Lu₂PtCoC₂ in Pmmm, orthorhombic; MACE-MPA-0 (machine-learned potential); lowest Γ-point phonon frequency excluding acoustic modes (imaginary reported as negative): -31.90 cm^-1
Ni2SSe in P-6m2; PBEsol; lowest Γ-point phonon frequency excluding acoustic modes (imaginary reported as negative): 93.85 cm^-1
CoPdGeSi in Pmn2₁, orthorhombic; SevenNet-0 (machine-learned potential) (remark: doubtful: it relaxed to a cell whose proportions differ from the given one's by over 8%); lowest Γ-point phonon frequency excluding acoustic modes (imaginary reported as negative): 79.20 cm^-1
YScO₃ in R3̄c, rhombohedral; MACE-MPA-0 (machine-learned potential); lowest Γ-point phonon frequency excluding acoustic modes (imaginary reported as negative): -173.2 cm^-1